Crystal, Space group, System, Method, Remark, Result
TaP, I41md, "free-standing 1.71 nm thick (001) film, 12 atomic layers, unlike faces with the top one Ta-terminated, 300 K, current along the less conductive in-plane <100> axis", r²SCAN, "not checked against measurements; magnetic here, unlike the bulk, perhaps spuriously; functionals differ widely on its moments", ballistic conductance per width (Fermi level shifted by -0.2 eV) 8.67 G₀/nm; ballistic conductance per width (Fermi level shifted by -0.1 eV) 7.61 G₀/nm; ballistic conductance per width (Fermi level shifted by +0.1 eV) 4.91 G₀/nm; ballistic conductance per width (Fermi level shifted by +0.2 eV) 3.93 G₀/nm
adsorbed molybdenum cluster of 3 atoms on clean ZrN(100), -, "minimum-energy configuration found, non-reacted with the surface", RPBE, the same calculation in r2SCAN+rVV10 missed its lab check, binding energy per atom against isolated adatoms (positive if bound) 1.03 eV; energy to detach one atom as an isolated adatom 1.38 eV; energy per atom relative to the bulk metal 2.21 eV; binding energy per atom against free atoms (positive if bound) 3.44 eV
gas-phase dissociative ionization e⁻ + Si(vinyl)2 → Si(vinyl)⁺ + C2H3 + 2 e⁻, -, -, PBE0-D3(BJ)//ωB97X-D3(BJ), not checked against measurements, thermochemical threshold energy at 0 K 10.37 eV
reaction HF + SiH(OH)2(GeH3) → SiHF(OH)2 + GeH4 in aqueous solution, -, "non-ionized species at 1 mol·L⁻¹ in pure water, solvent not modeled explicitly", PBE0-D3(BJ)/SMD//B3LYP-D4, checked against only a few measurements; the continuum hydrates HF too weakly, Gibbs energy of reaction at 25 °C -131.7 kJ/mol
silicon (Si), -, "Ti on a lattice site, net spin moment: 0 μB for charge 0, 1 μB for charge -1", DD-r2SCAN + one-dimensional multiphonon theory with HSE06 coupling, "from an extrapolated curve; other routes probably dominate; such values missed their lab check badly, and real capture can be far faster", direct multiphonon capture cross-section at 300 K (electron capture at charge 0) 4e-17 cm²
wurtzite GaN, P63mc, "W on Ga's site, net spin 1 μB at charge +2 and 2 μB at charge +1", r²SCAN, -, mass-weighted displacement ΔQ between the charge states (+2/+1) 1.22 amu^½ Å; largest displacement of an atom between the charge states (+2/+1) 0.08 Å
transfer of SiI2 from adsorbed cyclo[C(CH3)(SiI2)CHCHCHCH] to the Si-terminated (011) face of PtSi (axis order b < a < c) to leave an adsorbed MeCp ligand, -, -, optB88-vdW//rev-vdW-DF2, the same calculation in rev-vdW-DF2 missed its lab check, activation barrier from the adsorbed reactant 1.35 eV
gaseous P(vinyl), -, name: vinylphosphorus, ωB97M-V//ωB97X-D3(BJ), -, electronic energy of the triplet relative to the singlet 0.42 eV
hafnium dioxide (HfO2), "Pca2_1, #29", "Hf-site Ti, net spin moment: 0 μB for charge 0, 1 μB for charge -1", HISS, "such barriers missed their lab check, and real ones can be far lower", classical capture barrier from the configuration-coordinate curves (electron capture at charge 0) 0.68 eV; Marcus capture barrier (electron capture at charge 0) 0.72 eV; classical capture barrier from the configuration-coordinate curves (hole capture at charge -1) 2.13 eV; Marcus capture barrier (hole capture at charge -1) 1.51 eV
"clean NiSi(010) (Pnma setting, b the shortest axis)", -, "surface Si atom (bonded to 4 Ni and Si, and to S of the adsorbate; 0.1 Å above the adsorbate-free surface's top heavy atom) beside reacted H2S (split into SH (on Si) and H (on Si)), θ = 0.89 nm⁻²", PBEsol ΔSCF on r2SCAN+rVV10 geometries, "its lab check passed, but had no case like this; the thin slab distorts; the surface is metastable, as it has a lower form; other products may be lower", "core-level Si 2p3/2 binding energy (from the Fermi level, calibrated to one measured line) 99.74 eV; core-level Si 2p3/2 binding-energy shift (relative to the substrate's own line) -0.03 eV"
ligand exchange between [MoO2(O2)2]²⁻ and H2O2 in water (yielding [MoO(O2)3]²⁻ + H2O), -, "ligand, in any protonation state: peroxide", r2SCAN-D4/SMD//B3LYP-D4 with no outer waters, "not checked against measurements, and ωB97M-V/SMD's mean absolute error on binding constants is 8.1 log units", log10 of the equilibrium constant at 25 °C 3.7
aqueous [Ag(NH2OH)(OH)], -, "linear, singlet, ligand bound by 1 amine N, protonated at O on N; ligand, in any protonation state: hydroxylamine", B3LYP-D4/C-PCM with 12 explicit outer waters, -, mean bond length from Ag to the ligand's amine N 2.136 Å; mean bond length from Ag to hydroxide 2.104 Å; number of hydrogen bonds donated to the outer waters 4; number of hydrogen bonds accepted from the outer waters 4
F⁻ binding to [CdF(H2O)5]⁺ in water (giving [CdF2(H2O)4] + H2O), -, -, ωB97M-V/C-PCM//B3LYP-D4 with no outer waters, the same calculation in ωB97M-V/SMD missed its lab check, log10 of the binding constant at 25 °C 10.6
AsBr3⁺ formation from gaseous AsOBr3⁺ by neutral loss of O, -, -, ωB97M-V//ωB97X-D3(BJ), not checked against measurements, dissociation energy at 0 K 2.56 eV
SiMe3(OMe) adsorbed on α-quartz SiO2(0001) with 9.7 geminal silanols per nm², -, molecularly adsorbed at 0.70 per nm², RPA@PBEsol//r2SCAN+rVV10, not checked against measurements, adsorption energy (negative if bound) -0.46 eV
molecule of O2 occupying an interstice in an amorphous oxide of Ga and Zn in the atomic ratio 1:5, -, "site: beside a void, species at charge 0: triplet O2, metal bonds: none for one O and Zn at 2.38 Å for the other, Fermi level: CBM, reference: O2 gas", DD-PBE0, "a learned potential made the glass; not checked against measurements, and a related check on crystals missed; without dispersion; one site in one model; includes a lasting rearrangement of the glass", formation energy (charge -2) -2.28 eV
freestanding (100)-oriented monoclinic ZrO2 (P21/c) thin film with a thickness of 8 cation layers, -, unpassivated, r2SCAN+rVV10, not checked against measurements; the k-mesh can miss a band edge, ionisation energy (mean of both faces) 7.53 eV; electron affinity (mean of both faces) 3.59 eV; computed band gap (counting any surface states) 3.94 eV
aluminum (Al), "Fm-3m, #225", "W_Al-N_i pair, 108-site cell, d_pair = 3.50 Å, 2 host neighbors in common, CN(N–Al) = 4", RPBE on rescaled r2SCAN geometries, "not checked against measurements; takes r2SCAN's k-mesh correction, which is too large for this functional; the interaction reaches far, so further shells and periodic images may matter; may not be converged with the k-mesh", binding energy (positive if they attract) -0.059 eV
Cl⁻ + YCl2(PH3)⁺ ion-pair channel of gas-phase YCl3(PH3) under electron impact, -, -, r2SCAN-D4//ωB97X-D3(BJ), not checked against measurements, thermochemical threshold energy at 0 K 7.67 eV
aniline adsorbed on bare amorphous InGaZnO4, -, molecularly adsorbed at 0.86 per nm², r2SCAN+rVV10, "one small patch, and a learned potential made the glass", "shortest bond from adsorbate N to surface Zn 2.08 Å; shortest hydrogen bond (N-H···O, from the adsorbate's H to the acceptor) 2.06 Å; largest change in C-N bond length on adsorption 0.042 Å; largest change in N-H bond length on adsorption 0.023 Å"
polar orthorhombic Hf0.5Zr0.5O2 (space group Pca2_1) with 3.12% of the cations replaced by Lu and 3.12% by Ta, -, "no applied stress, Hf15Zr15LuTaO64 quasirandom supercell (one configuration), homogeneous reversal via polar-spacer layer interchange", r2SCAN+rVV10, not checked against measurements, "energy of the reversed state relative to the start, with the dopants left in place -0.1 meV per formula unit; spontaneous polarization (half the charge switched along c) 53.6 μC/cm²"
amorphous gallium-zinc oxide (1:1 Ga:Zn), -, "Zn atom (bonded to 4 O; 3.87 Å from the defect) at interstitial H (charge -1; as a hydroxyl; nearest metals Ga at 2.4 Å, Zn at 2.4 Å, Zn at 2.7 Å, Zn at 3.1 Å and Zn at 3.2 Å)", r²SCAN, "not checked against measurements; a learned potential made the glass; metals trap two of the electrons, and in HSE06 such forms are almost never as stable as charge +1; includes a lasting rearrangement of the glass; without the cell's charged background, about 0.2 eV higher per unit of positive charge; with the core hole its sign may differ", initial-state Zn 1s binding-energy shift (relative to its element's mean in the defect-free film) -0.55 eV; initial-state Zn 1s binding-energy shift (relative to the same atom without the defect) -0.01 eV
the gas-phase ion-pair formation e⁻ + OsOCl2 → OsOCl⁺ + Cl⁻ + e⁻, -, -, r2SCAN-D4//ωB97X-D3(BJ), not checked against measurements; a ground state's spin is unsure, thermochemical threshold energy at 0 K 9.42 eV
"initially bare AlN(10-10), after adsorbing 9.7 HBr per nm²", -, "removal of one surface atom as NH3(g), 0.93 nm² cell", r2SCAN+rVV10, "not checked against measurements; a rebuilt layer, which a real surface needn't reach; an upper bound", "removal energy (at the easiest site found, with any ligands taken from the surface) 3.09 eV"
GaMe3 adsorbed on bare α-Al2O3(0001), -, "coverage 0.73 per nm², reacted: split into GaCH3 (on O) and 2 × CH3 (on Al), 2 Ga-C bonds opened", ωB97M-V//r2SCAN+rVV10, not checked against measurements; other products may be lower, reactive adsorption energy from the gas (negative if exothermic) -2.95 eV
hexagonal molybdenum disilicide, -, "As interstitial defect, under the most favourable growth conditions for the dopant, Δμ_As = -0.02 eV relative to the elemental phase", r2SCAN with HSE06 band edges + a hydrogenic model with r2SCAN's band mass, an unsure finite-size correction; a lower state may be missing; not checked against measurements, formation energy with Fermi level at valence band top (charge 0) 9.66 eV
intermediate in the aqueous cleavage of the Zr-N bond of Zr(OH)3-NHZr(OH)3 (a cluster model of the oxidised surface of a nitride of Zr) by HF, -, "3 further explicit waters, etchant at 1 mol/L, a path on which the metal first binds the new group; at this point: with the bond whole and a new group other than water on the metal", ωB97M-V/SMD//B3LYP-D4, -, Zr-N Wiberg bond order (bond to the leaving group) 0.44; intrinsic atomic orbital charge on the central Zr 1.76 e; intrinsic atomic orbital charge on the leaving N -0.98 e; Zr-F Wiberg bond order (new bond) 0.65
reaction CN* → C* + N* on Si-terminated CoSi2(111) precovered with 16.1 Si per nm², -, lateral cell area: 1.12 nm², r2SCAN+rVV10//rev-vdW-DF2, "the same calculation in rev-vdW-DF2 missed its lab check on clean surfaces' barriers; the surface itself rearranges; the saddle has no imaginary mode on a rigid slab; the products may have a lower form, or attract", reverse activation barrier from the separately adsorbed products 0.60 eV
amorphous MoO3 with 4.1 OH per nm² (a model of molybdenum's native oxide), -, "reaction Hf(NMe2)4 → Hf(NMe2)3* + NMe2* (Hf(NMe2)4 = tetrakis(dimethylamido)hafnium) at a full inhibitor layer of acetic acid (bound by AcOH + OH* → C2H3O2* + H2O; 4.1 per nm²), 1.46 nm² cell, gas at 10 Pa", transition-state theory on HSE06-D3(BJ)//r2SCAN+rVV10, "not checked against measurements; a lower path may exist; a structure isn't fully relaxed; from a constrained structure, not a true saddle; includes a rearrangement of the surface; one patch of a glass that a learned potential made; other bonds change too; the product can fall back, so it assumes a further step that takes 1 s; the reference layer relaxed to a lower form; with estimated vibrations", "log10 of the net rate per site in s⁻¹, ignoring competing reactions (150 °C) -9.3; log10 of the net rate per site in s⁻¹, ignoring competing reactions (250 °C) -9.0; log10 of the net rate per site in s⁻¹, ignoring competing reactions (350 °C) -10.1"
nitrogen incorporated in place of oxygen in the amorphous In2O3 network, -, "at an O site with original In–O bond lengths of 2.09, 2.10 and 2.17 Å", HISS, "a learned potential made the glass; not checked against measurements, and a related check on crystals missed; one site in one model", "reaction energy of filling the O vacancy (negative if favourable) (from ½N2, charge 0 when empty and -1 when filled, Fermi level at the conduction band minimum) 0.82 eV; reaction energy of filling the O vacancy (negative if favourable) (from ½N2, charge +2 when empty and -1 when filled, Fermi level at the conduction band minimum) 1.06 eV"
the reaction CH3C(O)CHCHCHC* + O* → CH3C(O)CHCCHC* + OH* on Ru(0001), -, -, harmonic transition-state theory on optB88-vdW//rev-vdW-DF2, the same calculation in rev-vdW-DF2 missed its lab check on barriers, "log10 of the forward rate constant in s⁻¹ (200 °C, per site at unit coverages) -2.9; log10 of the forward rate constant in s⁻¹ (300 °C, per site at unit coverages) -0.1; log10 of the forward rate constant in s⁻¹ (400 °C, per site at unit coverages) 1.9; log10 of the backward rate constant in s⁻¹ (300 °C, per site at unit coverages) 3.3"
gas-phase reaction TeH(SH) → TeH + SH, -, -, r2SCAN-D4//PBE0-D3(BJ), not checked against measurements; spin-orbit coupling is treated only roughly, bond dissociation enthalpy at 298 K 208.9 kJ/mol